First-principles data

crystal	space group	functional	E_f [eV per atom]
Ba7Be2O6Te3	R-3m	r²SCAN	-2.59
CsCd4Sb2I3	P-4m2	r²SCAN+rVV10	-0.57